{"compound": "SiSb4", "space_group": "No. 13", "method": "r²SCAN+rVV10", "formation enthalpy [eV atom⁻¹]": 0.0}
{"compound": "Mg5CrAs4", "space_group": "P-3m1", "method": "r²SCAN+rVV10", "formation enthalpy [eV atom⁻¹]": -0.4}
{"compound": "CaTiSe2", "space_group": "R-3m", "method": "r²SCAN", "formation enthalpy [eV atom⁻¹]": -1.7}
{"compound": "ScSi3", "space_group": "No. 74", "method": "r²SCAN", "formation enthalpy [eV atom⁻¹]": -0.2}
{"compound": "SrGaO", "space_group": "No. 10", "method": "r²SCAN", "formation enthalpy [eV atom⁻¹]": -1.8}
{"compound": "ErNi2ScO5", "space_group": "No. 2", "method": "HSE06", "formation enthalpy [eV atom⁻¹]": -2.7}
{"compound": "IrV2O7", "space_group": "No. 52", "method": "r²SCAN+rVV10", "formation enthalpy [eV atom⁻¹]": -2.0}
{"compound": "Sb2SiSe5", "space_group": "No. 164", "method": "r²SCAN+rVV10", "formation enthalpy [eV atom⁻¹]": -0.2}
{"compound": "Mn4OsIr2Ga", "space_group": "No. 119", "method": "r²SCAN", "formation enthalpy [eV atom⁻¹]": -0.2}
{"compound": "Ni2CuC2", "space_group": "P-3m1", "method": "r²SCAN+rVV10", "formation enthalpy [eV atom⁻¹]": 0.1}
{"compound": "magnesium molybdate", "space_group": "No. 216", "lab value": "MgMoO4 (C2/m): formation enthalpy = -341.2 kcal/mol (298 K, EMF)", "method": "r²SCAN", "formation enthalpy [eV atom⁻¹]": -2.4}
{"compound": "CuTiS2", "space_group": "No. 147", "method": "r²SCAN+rVV10", "formation enthalpy [eV atom⁻¹]": -1.1}
{"compound": "LiSi2B", "space_group": "No. 137", "method": "PBEsol", "formation enthalpy [eV atom⁻¹]": -0.2}
{"compound": "AgBi2SbO6", "space_group": "No. 7", "method": "r²SCAN+rVV10", "formation enthalpy [eV atom⁻¹]": -1.3}
{"compound": "Al2HfTe5", "space_group": "No. 187", "method": "r²SCAN+rVV10", "formation enthalpy [eV atom⁻¹]": -0.5}
{"compound": "Ti11B18C2", "space_group": "No. 187", "method": "r²SCAN", "formation enthalpy [eV atom⁻¹]": -1.1}
{"compound": "Y2Si5", "space_group": "No. 12", "method": "r²SCAN", "formation enthalpy [eV atom⁻¹]": -0.4}
{"compound": "Ca3Bi2O", "space_group": "No. 63", "method": "r²SCAN+rVV10", "formation enthalpy [eV atom⁻¹]": -1.7}
{"compound": "SbPS4", "space_group": "P21", "method": "r²SCAN+rVV10", "formation enthalpy [eV atom⁻¹]": -0.3}
{"compound": "In5Sb6", "space_group": "No. 164", "method": "r²SCAN+rVV10", "formation enthalpy [eV atom⁻¹]": -0.1}
{"compound": "Sr2HfZn", "space_group": "No. 129", "method": "r²SCAN", "formation enthalpy [eV atom⁻¹]": -0.1}
{"compound": "AlGeSe", "space_group": "No. 10", "method": "r²SCAN+rVV10", "formation enthalpy [eV atom⁻¹]": -0.6}
{"compound": "Fe6Ni2N", "space_group": "No. 123", "method": "r²SCAN", "formation enthalpy [eV atom⁻¹]": 0.0}
{"compound": "KLiO2", "space_group": "No. 36", "method": "r²SCAN", "formation enthalpy [eV atom⁻¹]": -1.3}